DFT results

monoclinic BK3S5Sn (#8) / r²SCAN+rVV10 / mass density: 2.39 g/cc / energy relative to competing phases: 45 meV atom⁻¹ / cohesive energy per atom: 3.81 eV atom⁻¹
trigonal Pt7Te13 (#143) / r²SCAN+rVV10 / mass density: 9.65 g/cc / energy relative to competing phases: 71 meV atom⁻¹ / cohesive energy per atom: 4.12 eV atom⁻¹ / N(E_F): 0.40 per eV per atom
orthorhombic Ag2Hg2LiMg2S10Tl3 (#21) / DFT (r2SCAN) / mass density: 5.39 g/cc / energy relative to competing phases: 23 meV atom⁻¹ / cohesive energy per atom: 2.98 eV atom⁻¹
rhombohedral Al9Sr2 (#167) / DFT (r2SCAN) / mass density: 2.88 g/cc / cohesive energy per atom: 3.45 eV atom⁻¹ / N(E_F): 0.234 per eV per atom
Sr5TaSbN4 (P4/nmm) / r²SCAN+rVV10 / mass density: 5.21 g/cc / energy relative to competing phases: 295 meV atom⁻¹ / cohesive energy per atom: 4.62 eV atom⁻¹
orthorhombic Mo2N9Ti6 (#44) / DFT (r2SCAN) / mass density: 5.93 g/cc / cohesive energy per atom: 6.36 eV atom⁻¹ / N(E_F): 0.334 per eV per atom
trigonal N8OZr8 (#156) / DFT (r2SCAN) / mass density: 6.86 g/cc / cohesive energy per atom: 7.05 eV atom⁻¹ / N(E_F): 0.212 per eV per atom
orthorhombic F7GaNi (#51) / r²SCAN+rVV10 / mass density: 4.09 g/cc / cohesive energy per atom: 3.73 eV atom⁻¹
monoclinic palladium diselenide / r²SCAN+rVV10 / mass density: 7.17 g/cc / energy relative to competing phases: -47 meV atom⁻¹ / cohesive energy per atom: 3.61 eV atom⁻¹ / N(E_F): 0.04 per eV per atom; vs expt.: PdSe2 (distorted pyrite-type orthorhombic, Pbca): density = 6.77 g/cm³
monoclinic HLa5N4 (#12) / DFT (r2SCAN) / mass density: 6.74 g/cc / energy relative to competing phases: 3 meV atom⁻¹ / cohesive energy per atom: 5.48 eV atom⁻¹ / N(E_F): 0.32 per eV per atom
monoclinic Al4Ni3O9 (#12) / DFT (r2SCAN) / mass density: 4.70 g/cc / cohesive energy per atom: 5.84 eV atom⁻¹
tetragonal GeLaSc (#139) / DFT (r2SCAN) / mass density: 5.45 g/cc / energy relative to competing phases: -33 meV atom⁻¹ / N(E_F): 0.51 per eV per atom
CaCo2Pt2 (I4/mmm) / DFT (r2SCAN) / mass density: 10.48 g/cc / energy relative to competing phases: 360 meV atom⁻¹ / cohesive energy per atom: 4.83 eV atom⁻¹ / N(E_F): 0.80 per eV per atom
α-copper(II) nitrate / r²SCAN+U+rVV10 / mass density: 2.79 g/cc / energy relative to competing phases: -74 meV atom⁻¹
RbFe(CO3)(SeO3) (R3) / r²SCAN+U+rVV10 / mass density: 3.91 g/cc / energy relative to competing phases: 61 meV atom⁻¹
rhombohedral GeO3Sn (#148) / DFT (r2SCAN) / mass density: 5.15 g/cc / energy relative to competing phases: 1 meV atom⁻¹ / cohesive energy per atom: 4.80 eV atom⁻¹
orthorhombic AlRu6Si2Ti3 (#70) / DFT (r2SCAN) / mass density: 8.57 g/cc / energy relative to competing phases: -5 meV atom⁻¹ / cohesive energy per atom: 6.33 eV atom⁻¹ / N(E_F): 0.43 per eV per atom
monoclinic Lu5N20Pd4Zr10 (#12) / DFT (r2SCAN) / mass density: 7.66 g/cc / cohesive energy per atom: 6.37 eV atom⁻¹ / N(E_F): 0.282 per eV per atom
triclinic AlCa7O48Sr16VW7 (#1) / r²SCANh / mass density: 5.88 g/cc / energy relative to competing phases: 30 meV atom⁻¹
Ti12CuB6C6 (P-1), no spin / DFT (r2SCAN) / mass density: 4.77 g/cc / cohesive energy per atom: 6.56 eV atom⁻¹ / N(E_F): 0.282 per eV per atom
cubic thorium silicate (ThSiO4) (#230) / DFT (r2SCAN) / mass density: 6.72 g/cc / cohesive energy per atom: 7.07 eV atom⁻¹; vs expt.: ThSiO4 (tetragonal, I41/amd): density = 6.7 g/cm³ (298 K)
monoclinic Nb11Ta2Te26 (#15) / r²SCAN+D4 / mass density: 6.89 g/cc / energy relative to competing phases: 25 meV atom⁻¹ / N(E_F): 0.24 per eV per atom
cubic gadolinium vanadate (GdVO4) (#230) / DFT (r2SCAN) / mass density: 5.58 g/cc / energy relative to competing phases: 142 meV atom⁻¹ / cohesive energy per atom: 6.45 eV atom⁻¹; vs expt.: GdVO4 (I41/amd): density = 5.47 g/cm³ (single crystal)
monoclinic O5SrTiZr (#15) / DFT (r2SCAN) / mass density: 4.35 g/cc / energy relative to competing phases: 59 meV atom⁻¹ / cohesive energy per atom: 6.80 eV atom⁻¹